BaMo6Te8 (space group R-3), neutral Te vacancy (4-fold site), 30-atom cell, from the pure elements by r²SCAN+SOC (remark: doubtful: it includes the strain energy of another functional's geometry) -> formation enthalpy 2.82 eV